Simulation summary

Crystal  Space group  System  Theory  Remark  Maximum zone-center phonon frequency (no LO-TO splitting) [cm^-1]
InAlPAs  R3m  +1% biaxial strain in the (0001) plane  r²SCAN  without LO-TO splitting  417